Simulation summary

compound & space group & system & functional & remark & work function [eV] \\
\hline
MgScZnIn (110) surface & F-43m & film 21.6 angstroms in thickness & r2SCAN+SOC & - & 4.2 \\
Pd$_4$Ag$_3$ (101) surface & I4/mmm & film 8.3 angstroms in thickness & rev-vdW-DF2 & - & 4.8 \\
ScTi2N2 & Immm & (010) surface, 8.2 Å film & LDA & - & 3.4 \\
Ti6MoCu & I4/mmm & (100) surface, 4.3 Å film & PBEsol & - & 4.1 \\
Ta$_3$Mo$_5$ (100) surface & I4mm & film 9.0 angstroms in thickness & r2SCAN+SOC & - & 4.6 \\
Zr$_2$FeIn & - & (110) thin film, around 9 Å in thickness, indices relative to the ordered structure's axes & HSE06 & doubtful & 4.0 \\
Y$_2$ScAu (010) surface & Imm2 & film 10.2 angstroms in thickness & MS-B86bl & - & 3.2 \\
HfTeSe$_4$ & - & chlorine-on-selenium substitution ($\mathrm{Cl_{Se}}$) (next to 2 Hf and 1 Te) in a sheet, substitution level 1/24 & optPBE-vdW & doubtful & 4.7 \\